Simulation summary

Compound & Space group & System & Functional & Result \\
\hline
MnCu$_{8}$ & I4/mmm & constrained to the MnPt$_{8}$ lattice & rev-vdW-DF2 & DOS near E$_{F}$ (about ±0.2 eV) 0.449 states/eV per atom; spin polarization around the Fermi energy -25.86 %; maximum spin magnetic moment on a single atom 3.957 μB \\
AgCd$_{2}$Ga & R3m & constrained to the AgZn$_{2}$Ga lattice & SOGGA & DOS near E$_{F}$ (about ±0.2 eV) 0.246 states/eV per atom; avg. Fermi velocity v$_{F}$ 10.54 10⁵ m/s \\
η-AuSn$_{4}$ & Ccce & - & MS0 & DOS near E$_{F}$ (about ±0.2 eV) 0.420 states/eV per atom \\
VRuIrGa & F$\bar{4}$3m & - & LDA & DOS near E$_{F}$ (about ±0.2 eV) 1.124 states/eV per atom; avg. Fermi velocity v$_{F}$ 1.704 10⁵ m/s; spin polarization around the Fermi energy 58.62 %; G$_{Hill}$ 61.16 GPa; Young's modulus (Voigt–Reuss–Hill average) 171.0 GPa; C$_{11}$ 313.2 GPa \\
TiMoS$_{2}$Te$_{2}$ & P$\bar{6}$m2 & - & LDA & DOS near E$_{F}$ (about ±0.2 eV) 0.807 states/eV per atom; maximum spin magnetic moment on a single atom 0.001 μB \\
Ti$_{2}$N$_{2}$S & P$\bar{3}$m1 & - & HLE17 & DOS near E$_{F}$ (about ±0.2 eV) 0.042 states/eV per atom \\
TiWTaC3 & Imm2 & - & mBEEF & DOS near E$_{F}$ (about ±0.2 eV) 0.332 states/eV per atom \\
InCdVBr6 & P312 & on the lattice of InMnVBr6 & optB86b-vdW & DOS near E$_{F}$ (about ±0.2 eV) 0.629 states/eV per atom; spin polarization around the Fermi energy 72.66 %; maximum spin magnetic moment on a single atom 2.168 μB \\
Pt$_{3}$Ag$_{2}$Cu & P$\bar{3}$m1 & [11$\bar{2}$0] axis strained uniaxially by -2% & r2SCAN & DOS near E$_{F}$ (about ±0.2 eV) 0.387 states/eV per atom; E(ε) − E(0) 4.961 meV atom⁻¹; uniaxial stress (+ tensile, − compressive) -5.520 GPa \\
BaSrPdAl & R3m & - & optB86b-vdW & DOS near E$_{F}$ (about ±0.2 eV) 0.955 states/eV per atom; avg. Fermi velocity v$_{F}$ 3.134 10⁵ m/s \\
Ti$_{4}$CuAg & P4/mmm & - & r²SCAN+SOC & DOS near E$_{F}$ (about ±0.2 eV) 0.555 states/eV per atom \\
NbAl$_{3}$ & Pm$\bar{3}$m & - & r2SCAN & DOS near E$_{F}$ (about ±0.2 eV) 0.501 states/eV per atom; avg. Fermi velocity v$_{F}$ 5.578 10⁵ m/s \\
YSi$_{2}$Ge$_{2}$ & P$\bar{3}$m1 & - & PBEsol & DOS near E$_{F}$ (about ±0.2 eV) 0.552 states/eV per atom; polarization-averaged intraband plasma energy 6.321 eV; Drude plasma frequency for light polarized in the basal plane 6.902 eV; ω$_{p}$ ∥ c 4.957 eV; ρ × λ (directional average) 10.14 10⁻¹⁶ Ω m²; basal-plane resistivity scaling figure of merit (ρ$_{0λ}$) 8.683 10⁻¹⁶ Ω m² \\
Co$_{2}$ZrGe$_{2}$ & I4/mmm & (110)-plane biaxial strain: +1.6%, cell clamped out of plane & PBEsol & DOS near E$_{F}$ (about ±0.2 eV) 0.651 states/eV per atom; E(ε) − E(0) 9.413 meV atom⁻¹; average in-plane stress (tensile positive) 6.319 GPa \\
Zr$_{2}$Ag$_{3}$ & P4/nmm & under biaxial strain of +2% in the (100) plane & r²SCAN+SOC & DOS near E$_{F}$ (about ±0.2 eV) 0.563 states/eV per atom \\
Hf$_{2}$MnRh & P4/mmm & uniaxial strain ∥ [110]: +1.6%, transverse dimensions constant & HSE06 & DOS near E$_{F}$ (about ±0.2 eV) 0.228 states/eV per atom; E(ε) − E(0) 4.005 meV atom⁻¹; uniaxial stress (+ tensile, − compressive) 4.858 GPa \\